4H-SiC (space group P63mc), B on Si's site next to Mg on Si's site, 4H polytype, charge 0, spin 3/2, on the quasi-cubic site of Si and the quasi-cubic site of Si, about C1 symmetry, nucleus: Mg with 4 C at 2.12 to 2.16 Å, part of the defect, 2.12 Å from the atom with the most spin by DD-PBE0 on HSE06 geometries (remark: the ground state is unsure; the sign means little, as η is near 1) => ²⁵Mg nuclear quadrupole coupling constant 3.24 MHz